Calculated properties

Crystal & Symmetry & Method & Result \\
\hline
Ca1 Mg14 Mn1 O16 & P4/mmm & r2SCAN+U & average QTAIM atomic volume of Ca 9.7 Å3; average QTAIM atomic volume of Mg 4.6 Å3; average QTAIM atomic volume of Mn 9.1 Å3; average QTAIM atomic volume of O 14.3 Å3 \\
Sr3InGa & C2/m & r2SCAN & average QTAIM atomic volume of Sr 26.9 Å3; average QTAIM atomic volume of In 61.5 Å3; average QTAIM atomic volume of Ga 45.1 Å3 \\